We ran rev-vdW-DF2 on N2H4 adsorbed on Mo(110) already carrying 8.9 Cl adatoms per square nanometre (slab area 1.12 × 10⁻¹⁴ cm² per cell) (remark: the layer rearranges into a higher form than its reference, and a lower one may exist) and found that its d_min(N–Mo), adsorbate N to surface Mo is 2.20 angstrom, its N–H bond length in the adsorbate is 1.03 angstrom and its N–N bond length in the adsorbate is 1.45 angstrom.